First-principles data

Within HSE06 hybrid DFT, an O vacancy with added H near the interface of SiO2 on the polar faces of 4H-SiC (0.9 Å into the amorphous SiO2 from interface 1, the Si face, (0001), of 4H-SiC against SiO2) (remark: one site in one model; one charge is only metastable; the passivant doesn't stay bonded at the defect; this method missed its lab check) is found to have a thermodynamic transition level ε(+3/+1) relative to the 4H-SiC valence band maximum of -0.35 eV and a thermodynamic transition level ε(+2/+1) relative to the 4H-SiC valence band maximum of -1.52 eV.